Calculations on laihunite (Fe₃Si₂O₈) with r2SCAN+U yield a computed band gap of 1.36 eV.
With r²SCAN, we obtain for Ag₃Pd₂Sr (P6/mmm, hexagonal) a computed band gap of 0.00 eV.
With r²SCAN, we obtain for BeCo₃Sc₂ (R3̄m, rhombohedral) a computed band gap of 0.00 eV.
Calculations on SnZrTe₄ (Cmc2₁, orthorhombic) with HSE yield a computed band gap of 0.50 eV.
Calculations on TiAlCa₂Si₂O₉F (P1, triclinic) with HSE yield a computed band gap of 5.24 eV.
With HSE, we obtain for TmTlTe₂ (R3̄m, rhombohedral) (remark: 4f levels left out) a computed band gap of 0.99 eV.
With r²SCAN, we obtain for ordered ZnTe₀.₅Se₀.₅ (R3m, rhombohedral) a computed band gap of 1.04 eV. Experiment gives ZnTe0.5Se0.5 (alloy, F-43m) a band gap of 2.12 eV.
With HSE, we obtain for ZnHoCsSe₃ (Cmcm, orthorhombic) (remark: 4f levels left out) a computed band gap of 3.13 eV.